HISS run on monoclinic HfO₂ in P2₁/c, #14, Ag at an interstitial site, spin state with total moment 0 μB for defect charge +3 and 1 μB for defect charge +2 (remark: the host also self-traps holes; such values missed their lab check) finished: Eem for hole capture at q = +2 (vertical, if radiative) = 0.28 eV, Franck-Condon photoionization energy for hole release from charge +3 = 2.78 eV